DFT results

r²SCAN+rVV10 on r²SCAN geometries gives brittle cleavage on a (111) plane containing an interstitial carbon layer in aluminium in Fm-3m (3.63 C per nm² or 1 per 4 primitive cells of the plane, neutral cell, cut between atomic planes 2.30 Å apart) (remark: not checked against measurements) a segregation energy per C atom from the bulk to the relaxed fracture surface (negative for an embrittler) of -0.15 eV, a relative change in relaxed W_sep vs. the pure crystal of -4.0 % and a relaxed W_sep (total for the two surfaces) of 2.12 J m⁻².